Si3H8 adsorbed on Si-terminated NbSi2(10-12) precovered with 9.1 Cl per nm², 1.53 nm² surface supercell by RPBE//rev-vdW-DF2 (remark: the layer has a lower arrangement that the search missed; the search may have missed a lower arrangement of the layer; may include a further rebuilding of the surface; a rough estimate, and no saddle) → E_pen through the adlayer (relative to the gas phase) 2.31 eV
MoBr4* on CO-precovered Mo(110), 10.7 CO nm⁻², 1.12 nm² surface supercell by rev-vdW-DF2 (remark: a rough estimate, and no saddle; the path's top lies elsewhere) → E_pen through the adlayer (relative to the gas phase) 0.69 eV
H2 adsorbed on the Ir(111) surface with 3.1 preadsorbed acetylacetonate ligands per nm², 1.61 nm² cell, acac: acetylacetonate by r²SCAN+rVV10//rev-vdW-DF2 (remark: the layer has a lower arrangement that the search missed; the search may have missed a lower arrangement of the layer; a rough estimate, and no saddle) → E_pen through the adlayer (relative to the gas phase) 0.15 eV
AlI3 adsorbed on Al-terminated Al3Ta(110) precovered with 8.6 CH3 per nm², 1.4 nm² cell by rev-vdW-DF2 (remark: the layer has a lower arrangement that the search missed; a rough estimate, and no saddle; the path's top lies elsewhere) → E_pen through the adlayer (relative to the gas phase) 1.99 eV
MoOCl4 adsorbed on Si-terminated tetragonal MoSi2(112) precovered with 5.6 I per nm², 1.24 nm² cell by r²SCAN+rVV10//rev-vdW-DF2 (remark: the search may have missed a lower arrangement of the layer; a rough estimate, and no saddle; the path's top lies elsewhere) → E_pen through the adlayer (relative to the gas phase) 0.25 eV
H2 adsorbed on Ru(0001) precovered with 9.8 NH per nm², 1.02 nm² cell by RPBE//rev-vdW-DF2 (remark: a rough estimate, and no saddle) → E_pen through the adlayer (relative to the gas phase) 0.67 eV